First-principles data

| Compound | Case | Theory | Modal KE fraction (nearby Ga, higher value of 2) | Fraction of the mode's kinetic energy on a nearby Ga atom (smaller contribution of 2 such atoms) | Fraction of the mode's kinetic energy on one N atom 1.45 Å from the defect N atom | Inclination to the c axis of the motion of the silicon atom in the defect [°] |
|---|---|---|---|---|---|---|
| wurtzite gallium nitride | N–Si defect pair (N_i–Si_Ga), charge 0, Cs symmetry, local vibrational mode: the 9th highest of 11, in a phonon gap | r2SCAN meta-GGA | 0.04 | 0.04 | 0.03 | 66 |